| Crystal | Functional | Remark | Result |
|---|---|---|---|
| interstitial O in a-InGaZnO4 cooled at a rate of 3 K ps⁻¹ | DD-PBE0 | a learned potential made the glass; not checked against measurements; it may sooner change its charge at some sites; a lower hop is often missed | standard deviation over sites of the lowest single-hop barrier (charge -2, the spare oxide ion moves on) 0.36 eV |
| an O vacancy in amorphous Ga-Zn oxide (Ga:Zn = 1:1) | DD-PBE0 | a learned potential made the glass; not checked against measurements | standard deviation over sites of the lowest single-hop barrier (charge +2, the vacancy moves) 0.45 eV |
| F on O's site in amorphous Ga2O3 | r2SCAN | a learned potential made the glass; not checked against measurements; a lower hop is often missed; one hop doesn't show how mobile it is | standard deviation over sites of the lowest single-hop barrier (charge +1, F moves to another place) 0.65 eV |
| V_O in a-Sn-Zn-O (Sn:Zn = 1:1) | DD-PBE0 | a learned potential made the glass; not checked against measurements | standard deviation over sites of the lowest single-hop barrier (charge +2, the vacancy moves) 0.28 eV |
| V_O in a-In-Si-O (In:Si = 14:1) | r2SCAN | a learned potential made the glass; not checked against measurements | standard deviation over sites of the lowest single-hop barrier (charge +2, the vacancy moves) 0.38 eV |
| an O vacancy holding one H in amorphous In-W oxide (In:W = 14:1) | DD-PBE0 | a learned potential made the glass; not checked against measurements; only 6 of 12 sites gave a value; in r2SCAN it would probably ionise first at most sites | standard deviation over sites of the lowest single-hop barrier (charge +1, from H on metal to a hydroxyl) 0.15 eV |
| V_O+H defect, one H occupying the O vacancy, in amorphous In2O3 (cells of 150 atoms) | DD-PBE0 | a learned potential made the glass; not checked against measurements; in r2SCAN it would probably ionise first at most sites | standard deviation over sites of the lowest single-hop barrier (charge +1, H moves among the metals) 0.54 eV |
| two H sitting in one O vacancy of amorphous In-Ga oxide having In:Ga = 1:2 | HSE06 | a learned potential made the glass; not checked against measurements; only 4 of 8 sites gave a value; a larger cell would probably lower r2SCAN's barrier at some sites | standard deviation over sites of the lowest single-hop barrier (charge 0, from two H on metals to one H on metal and a hydroxyl) 0.23 eV; standard deviation over sites of the lowest single-hop barrier (charge 0, from two H on metals to H2) 0.51 eV |
| chlorine interstitial defect in a-In-Zn-O, In/Zn = 1/5 | HSE06 (relaxed in HSE06) | a learned potential made the glass; not checked against measurements; a lower hop is often missed; one hop doesn't show how mobile it is | standard deviation over sites of the lowest single-hop barrier (charge -1, Cl moves to another place) 0.36 eV |
| hydrogen interstitial defect in a-In-Si-O, In/Si = 5/1 | DD-PBE0 | a learned potential made the glass; not checked against measurements | standard deviation over sites of the lowest single-hop barrier (charge +1, the proton moves to another O) 0.30 eV |
| hydrogen interstitial defect in a-In-Y-O, In/Y = 5/1 | DD-PBE0 | a learned potential made the glass; not checked against measurements | standard deviation over sites of the lowest single-hop barrier (charge +1, the proton moves to another O) 0.25 eV |
| interstitial O in amorphous In-Ga-Zn oxide (In:Ga:Zn = 4:2:3) | DD-PBE0 | a learned potential made the glass; not checked against measurements; it may sooner change its charge at most sites; a lower hop is often missed | standard deviation over sites of the lowest single-hop barrier (charge 0, the O-O bond passes to another pair of O) 0.23 eV |
| an O vacancy holding two H in amorphous In-Ga-Zn oxide (In:Ga:Zn = 1:3:6) | HSE06 (relaxed in HSE06) | a learned potential made the glass; not checked against measurements; a larger cell would probably lower r2SCAN's barrier at some sites | standard deviation over sites of the lowest single-hop barrier (charge 0, from two H on metals to H2) 0.36 eV |